Simulation summary

Within r²SCAN ΔSCF, a Ge_Y-N_O pair in cubic yttrium oxide (charge 0, on the Y site with 6 O at 2.25 to 2.33 Å, atom: Y with 5 O at 2.17 to 2.41 Å and 1 N at 2.44 Å, 2.4 Å from the defect) (remark: such values missed their lab check, which had only other elements) is found to have a core-level Y 3d binding-energy shift (relative to the same site in the perfect crystal) of -0.33 eV, a core-level Y 3d binding-energy shift (relative to the mean over Y's sites in the perfect crystal) of -0.35 eV, an initial-state part of the Y 3d shift (relative to the same site in the perfect crystal) of -0.22 eV and a final-state (screening) part of the Y 3d shift (relative to the same site in the perfect crystal) of -0.11 eV.

Within PBEsol (partly with r²SCAN force constants) + T-matrix and Boltzmann transport, the Pt_i defect in aluminum nitride (neutral, 1e20 defects/cm³, averaged over directions) (remark: the same calculation in r2SCAN missed its lab check) is found to have a lattice thermal conductivity at 300 K (with only the defect's force-constant change, as if it had no mass) of 129 W/(m K).